[r2SCAN+rVV10] Sn2Sb2O5 [No. 14]: volume = 15.3 Å³ per atom